Calculated properties

r2SCAN+rVV10 gives Ag₂BiAuCl₆ (space group P1, No. 1) a volume per atom of 26.6 Å3/atom. DFT-r2SCAN predicts that Zr₂Ni₃In₅ (space group Cmc2₁, No. 36) has a volume per atom of 18.4 Å3/atom. r2SCAN+rVV10 predicts that CsLaBeSe3 (space group Cmcm) has a shortest Be–Se bond length of 2.21 Å, a shortest La–Se bond length of 2.94 Å and a shortest Cs–Se bond length of 3.62 Å. r2SCAN+rVV10 gives C₁₀H₁₀ClN₃O₂S (space group Cc, No. 9) an electron effective mass at 14° from the normal to the bc plane of 6.0 m_e, a m_e* (14° from [001]) of 14 m_e and an effective mass of electrons along the crystallographic b axis of 24 m_e.